DFT results

Formula  Symmetry  Method  Enthalpy of formation [eV atom⁻¹]  lab value
LiGaGe  P6_3mc  r2SCAN+rVV10  -0.32  -
Na2Ni3O5  P-1  r2SCAN+U  -1.30  -
FeSi2  Cmce  DFT (r2SCAN)  -0.28  formation enthalpy -18.6 kcal/mol (298 K)
Sb4As3Se  Pm  r2SCAN+rVV10  0.01  -
CaSnGeO5  C2/c  hybrid DFT (HSE06)  -2.15  -
In2BiSe  I4_1/amd  r2SCAN+rVV10  -0.30  -
HgGa2Te4  I-42m  r2SCAN+rVV10  -0.33  -
Sr2PdSn6  Cmce  DFT (PBEsol)  -0.52  -
K2CeMnO4  P2/m  r2SCAN+U  -2.48  -
NaPb3Cl7  Cmcm  r2SCAN+rVV10  -1.52  -
HgGaAlO4  Imma  DFT (r2SCAN)  -1.97  -
MgGe2O5  P-1  r2SCAN+rVV10  -2.19  -
stannite Cu2ZnSiSe4  -  DFT (r2SCAN)  -0.49  -
Ti15ReS32  Cm  DFT (r2SCAN)  -1.41  -
TbSnGe  Cmcm  r2SCAN+rVV10  -0.74  -
HoCoNi  Imma  DFT (r2SCAN)  -0.28  -